DFT results

PBE run on YScInN3 (I4mm), +4.5% biaxial strain in the (110) plane, other dimensions held finished: mean nearest-neighbour distance = 2.278 Å, shortest Sc–X distance (X in the first shell) = 2.181 Å, longest Sc–neighbour distance in the first coordination sphere = 2.476 Å